Computed values

- the reaction cyclo[CH(SiH2)CHCHCHCH]* → cyclo[CH(SiH)CHCHCHCH]* + H* on Si-terminated Mo5Si3(110): RPBE//rev-vdW-DF2 (remark: not checked against measurements) reaction energy with each species adsorbed separately -0.13 eV
- dissociation step *SiH3SiH → *SiH3 + *SiH on the (0001) facet of Ti5Si3 terminated by both Si and Ti: optB88-vdW//rev-vdW-DF2 (remark: not checked against measurements; the program warned about an electronic state) reaction energy with each species adsorbed separately -1.04 eV
- dissociation of adsorbed MoOCl into adsorbed MoCl and O on Mo/Si-terminated tetragonal MoSi2(110): RPBE//rev-vdW-DF2 (remark: this method puts whole depositions too far uphill) reaction energy with each species adsorbed separately 0.60 eV
- Si(100)-(2×1) surface with every surface dimer terminated by one Cl per atom, etch step (*O)(*Si)(*SiCl)SiCl + Cl(g) → Si-Cl-Si, with the radical bridging the two atoms whose bond has parted (Cl• breaking the Si-Si dimer bond; O inserted in one of its back bonds), cell area 1.18 nm²: rev-vdW-DF2//r2SCAN+rVV10 (remark: not checked against measurements; its electronic state is in doubt; without the halogen atom's spin-orbit coupling) ΔE from the separated reactants to the product -1.61 eV
- TaNI4* dissociation to TaNI3* + I* over ε-TaN(10-11) with N termination: r2SCAN+rVV10//rev-vdW-DF2 (remark: this method puts whole depositions too far uphill) reaction energy with each species adsorbed separately -1.51 eV
- HCOOH(a) → HCO(a) + OH(a) on Ir(211) precovered with 1.8 × 10¹⁴ CH2CHCH2/cm², A = 1.09 nm²: r2SCAN+rVV10//rev-vdW-DF2 (remark: not checked against measurements) reaction energy with each species adsorbed separately -0.82 eV
- the reaction CHCHCHCHCCH* → CHCHCH* + CHCCH* on Hf/N-terminated HfN(100): rev-vdW-DF2 (remark: not checked against measurements) reaction energy with each species adsorbed separately 0.54 eV
- the reaction Cu(CF2C(O)CHC(CF3)O)(cod)* → Cu(cod)* + CF2C(O)CHC(CF3)O* on Al/Cu-terminated η2-CuAl(001) (axes b < c < a), cod: 1,5-cyclooctadiene: r2SCAN+rVV10//rev-vdW-DF2 (remark: this method puts whole depositions too far uphill) reaction energy with each species adsorbed separately -0.86 eV
- AlH2Cl* → AlHCl* + H* step on a θ-CuAl2(101) slab with mixed Al/Cu termination: rev-vdW-DF2 (remark: this method puts whole depositions too far uphill) reaction energy with each species adsorbed separately -0.15 eV
- LaF3(0001), ligand transfer F* + Al(CH3)3 → CH3* + AlF(CH3)2, which hands CH3 to a top La atom (originally bonded to 9 F; already with 2 CH3 in place of as many F), 1.33 nm² cell: RPBE//r2SCAN+rVV10 (remark: not checked against measurements; the ligand ends on another atom) net reaction energy including product desorption, relative to the separated reactants 1.00 eV, desorption energy of the product molecule 0.04 eV
- OH-terminated α-Al2O3(0001) with a bridging-OH coverage of 15.3 per nm², reaction O-H* + AlBr3 → O-AlBr2* + HBr (first ligand exchange), surface supercell of 1.37 nm²: HSE06-D3(BJ)//r2SCAN+rVV10 (remark: not checked against measurements) energy change from the separated reactants to the separated products, at the energetically preferred site found -2.07 eV
- amorphous As2Se3, reaction As-Se + NH3 → As-NH2 + H-Se of one molecule with one As-Se bond, at one 2.42 Å bond picked as typical, with the attacked As bonded to 3 Se, and the leaving Se to 2 As at an angle of 100° to the bond: r2SCAN on r2SCAN+rVV10 geometries (remark: the same calculation in r2SCAN+rVV10 missed its lab check on reaction energies; a learned potential made the glass) ΔEr with respect to the isolated gas molecule and the empty glass host (exothermic if < 0) 1.50 eV
- fluorinated bixbyite In2O3(111) surface with 3.4 bridging F/nm², etch step *InF + *O + HF(g) + HF(g) → *InF-F + *O-H + HF(g) (HF splitting its H-F bond over InF and O, with a second HF as the proton's relay), at a site with one In that starts bonded to O at 2.15, O at 2.16, O at 2.20, O at 2.25, O at 2.27 and F at 2.28 Å, 1.78 nm² cell: RPBE//r2SCAN+rVV10 (remark: not checked against measurements) energy of the separated products relative to the separated reactants -0.47 eV
- bare InN(0001)-2×2 surface with In adatoms, reaction SiH2Cl2(g) → SiH2Cl* + Cl* (dissociative adsorption; SiH2Cl goes to the In adatom and Cl to the In rest atom) at an adatom and the nearest rest atom (bare In and bare In), surface supercell of 1.30 nm²: HSE06-D3(BJ)//r2SCAN+rVV10 (remark: not checked against measurements; its electronic state is in doubt; the path was followed in a higher electronic state) ΔE_rxn from the separated reactants to the product -2.12 eV
- a-Ta2O5, reaction Ta-O + HBr → Ta-Br + H-O of one molecule with one Ta-O bond, single typical site: bond length 1.81 Å, Ta under attack with 5 O neighbors, departing O with 2 Ta neighbors and a bond angle of 141°: r2SCAN+rVV10 (remark: this method missed its lab check on reaction energies; a learned potential made the glass; other bonds change too; the search is unsure in glasses with a metal; the molecule splits at another bond first; the attacked bond doesn't fully break; the search may have missed a lower form) ΔEr with respect to the isolated gas molecule and the empty glass host (exothermic if < 0) 1.22 eV
- reaction of adsorbed Mo(NH)I3 to form adsorbed Mo(HI)NI2 at the molybdenum/nitrogen-terminated (001) face of beta-phase Mo2N: RPBE//rev-vdW-DF2 (remark: this method puts whole depositions too far uphill; the program warned about an electronic state) reaction energy with each species adsorbed separately 2.11 eV